[LDA] Ca2AlTaO6 (space group #148): calculated E_gap = 4.08 eV
[r²SCAN] Ba3TiSn2O9 (space group #164) (remark: doubtful): reciprocal of the direction-averaged inverse hole effective mass = 1.111 m₀
[GGA-PBEsol] CsIrSe2 (space group #194): K0 = 63 GPa
[LDA] Cs5CuAs2 (space group R-3m): enthalpy of formation = -0.34 eV/atom
[PET-OMAD-S (machine-learned potential)] La2AlPtGe2 (space group #7): K0 = 83 GPa
[r²SCAN] lithium zirconate (space group #65): average volume per atom = 10.7 Å^3/atom
[GFN1-xTB (tight binding)] 1T-niobium diselenide, +1.5% [1-100] uniaxial strain, lateral dimensions fixed: minimum optical phonon frequency ω_min at the Γ point (imaginary modes negative) = 96.19 cm-1
[PET-OMat-S (machine-learned potential)] Sc4InAlN6 (space group #38): average volume per atom = 11.4 Å^3/atom
[GGA-PBEsol] ordered PbS0.5Se0.5 (space group #12): minimum optical phonon frequency ω_min at the Γ point (imaginary modes negative) = 40.21 cm-1
[SevenNet-l3i5 (machine-learned potential)] Co2NbSi2 (space group #139), +2.4% (100) biaxial strain (remark: without LO-TO splitting): highest phonon wavenumber at q = 0 (without LO–TO splitting) = 547 cm-1
[WC] cobalt monoboride (space group #194), in the IrB lattice (remark: doubtful): magnetic moment per atom = 0.00 μ_B/atom
[BEEF-vdW] Yb2ScInO (space group #123): DOS within ~0.2 eV of EF = 0.367 states/eV per atom
[PBEsol+SOC] VNbO4 (space group #35): magnetic moment per atom = 0.33 μ_B/atom
[r²SCAN] Sc2ZnGeN4 (space group #82) (remark: doubtful): reciprocal of the direction-averaged inverse hole effective mass = 3.296 m₀
[r²SCAN] NaHS (space group P21/m) (remark: without LO-TO splitting): highest phonon wavenumber at q = 0 (without LO–TO splitting) = 2636 cm-1
[rSCAN] Hf2Ti2O (space group #123), +2% [110] uniaxial strain, lateral dimensions fixed: calculated E_gap = 0.00 eV
[GGA-PBEsol] LaYBi2 (space group #166): K0 = 56 GPa
[HISS] RbKHgP (space group P63mc): average volume per atom = 31.8 Å^3/atom
[GGA-PBEsol] GaAl2B2N5 (space group #160), -2.25% (0001) biaxial strain: strain along the (0001) plane normal = 0.755 %
[WC] Nb2MoRu (space group #225): enthalpy of formation = -0.24 eV/atom
[GGA-PBEsol] TiW3 (space group #123): DOS within ~0.2 eV of EF = 0.870 states/eV per atom, average band velocity magnitude at EF = 5.098 10⁵ m/s
[HSE06] rubidium hexafluorotantalate (space group #225), [111] axis strained uniaxially by +1%: calculated E_gap = 8.81 eV
[HSE06] SnZrI6 (space group #148): minimum optical phonon frequency ω_min at the Γ point (imaginary modes negative) = 10.43 cm-1
[HSE06] CoIrGe2 (space group #31), [010] axis strained uniaxially by +2% (remark: doubtful: it relaxed to a cell whose proportions differ from the given one's by over 8%): average volume per atom = 14.0 Å^3/atom